Simulation summary

| Compound | System | Functional | Remark | Onset of the O K-edge absorption (where the cross-section reaches 0.25 Mb) [eV] | Centroid of the O K-edge absorption (over 528 to 548 eV) [eV] | Peak energy of the O K-edge absorption (1st of 3 peaks) [eV] | Peak energy of the O K-edge absorption (2nd of 3 peaks) [eV] | Peak energy of the O K-edge absorption (3rd of 3 peaks) [eV] |
|---|---|---|---|---|---|---|---|---|
| amorphous InGaZnO4 (cooled at 3 K/ps) | O atom (neighbours Zn at 2.03 Å (which has 5 O), In at 2.11 Å (5 O), In at 2.19 Å (6 O), Zn at 2.21 Å (5 O)), defect-free, quenched sample 5, 1 eV broadening, energy scale calibrated to ZnO's measured peak | r2SCAN with half a core hole | such values missed their lab check; a learned potential made the glass | 531.07 | 538.48 | 533.1 | 539.9 | 546.3 |